[DFT (r2SCAN)] intermetallic Sc2Cr2Co15 [#166]: ΔE_f = -0.02 eV atom⁻¹
[DFT (r2SCAN)] potassium neptunium plutonium oxide K4NpPu3O8 [#166]: ΔE_f = -2.72 eV atom⁻¹
[r2SCAN+rVV10] C4H8N2O2 [#61]: ΔE_f = -0.41 eV atom⁻¹
[DFT (r2SCAN)] vanadium rhodium germanide V5Rh6Ge [#71]: ΔE_f = -0.49 eV atom⁻¹
[DFT (r2SCAN)] intermetallic NbPd3Pt4 [#139]: ΔE_f = -0.40 eV atom⁻¹
[DFT (r2SCAN)] vanadium chromium boride VCrB2 [#38]: ΔE_f = -0.67 eV atom⁻¹
[r2SCAN+rVV10] silver cadmium indium chloride AgCdInCl6 [#163]: ΔE_f = -1.27 eV atom⁻¹
[DFT (r2SCAN)] intermetallic Mn3Au7 [#12]: ΔE_f = -0.23 eV atom⁻¹